[HSE06 on r2SCAN geometries] amorphous InGaZnO4 of low density (5.53 g/cm³), nearest metal to an H on metal at an O vacancy holding one H (charge -1; with two electrons trapped on metals) (remark: such values missed their lab check; a learned potential made the glass; most sites may ionize in a larger cell; some sites include a lasting rearrangement of the glass; most sites are probably less stable than at charge +1): absolute ⁶⁷Zn C_Q (mean of 8 sites where that metal is Zn) = 26.7 MHz, min abs(C_Q) of ⁶⁷Zn over 8 sites where the atom is Zn = 14.4 MHz, maximum magnitude of the ⁶⁷Zn quadrupolar coupling constant C_Q over 8 sites where that atom is Zn = 47.2 MHz, standard deviation (1σ) of the magnitude of the ⁶⁷Zn quadrupolar coupling constant C_Q over 8 Zn sites = 11.2 MHz
[HSE06 on r2SCAN geometries] a-In–Ga–Zn–O with cation ratio In:Ga:Zn = 2:1:3, metal with a share of the trapped electrons at interstitial H (charge -1; with two electrons trapped on metals) (remark: such values missed their lab check; a learned potential made the glass; most sites may ionize in a larger cell; some sites include a lasting rearrangement of the glass; most sites are probably less stable than at charge +1): absolute ⁶⁷Zn C_Q (mean of 12 sites where that metal is Zn) = 21.4 MHz, min abs(C_Q) of ⁶⁷Zn over 12 sites where the atom is Zn = 9.4 MHz, maximum magnitude of the ⁶⁷Zn quadrupolar coupling constant C_Q over 12 sites where that atom is Zn = 32.7 MHz, standard deviation (1σ) of the magnitude of the ⁶⁷Zn quadrupolar coupling constant C_Q over 12 Zn sites = 8.7 MHz